Calculated properties

When a neutral Kr interstitial in Sn2GeTe4 (P-1) (35-atom cell, from the pure elements) is calculated with DFT-PBEsol, the formation enthalpy is 2.2 eV.